{"compound": "C dangling bond back-bonded to three Si atoms near the interface of SiO2 on the polar (0001) and (000-1) faces of 4H-SiC", "system": "0.8 Å into the 4H-SiC from interface 2, the C face, (000-1), of 4H-SiC against SiO2, total charge 0, reaction: C• + H2 → C-H + H", "method": "r2SCAN+rVV10", "remark": "one path at one site in one model; the same calculation in HSE06 missed its lab check", "E_IS relative to neutral DB + H2(g) [eV]": 0.24, "E_TS relative to neutral DB + H2(g) [eV]": 0.39, "total-energy change from separated reactants to separated products [eV]": 0.21}
{"compound": "methylated amorphous SiO2 (a model of SiOCH), with 2.8 Si-CH3 and 1.4 OH per nm²", "system": "reaction O-H* + Si3H8 → O-SiH2(SiH3)* + SiH4, 1.45 nm² cell", "method": "r2SCAN+rVV10", "remark": "this method missed its lab check on barriers; one patch of a glass that a learned potential made; the slab may have a lower form", "barrier height measured from the adsorbed state [eV]": 1.77, "transition-state energy relative to the separated reactants [eV]": 1.29}